First-principles data

the (010) Ir7Rh3 surface (#12) (7.6 Å thick layer) was studied in OFR2, where its calculated electronic band gap equals 0.00 eV.

Fe substituting for Cr in CrMnO4 (Cmcm) (1 in 6) was studied in GGA-PBEsol (remark: not the ground state; doubtful: the moment doesn't fit the electron count, so bands are partly filled on this k-mesh), where its calculated E_LUMO − E_HOMO equals 0.000 eV.

the (001) Ta4Nb surface (#87) (11.5 Å thick layer) was studied in HSE, where its work function φ equals 3.68 eV.

Within r²SCAN, the (010) WVO4 surface (#31) (9.4 Å thick layer) is found to have a mean nearest-neighbour (NN) spacing of 1.885 Å and a z_max − z_min of the slab's atomic positions of 9.238 Å.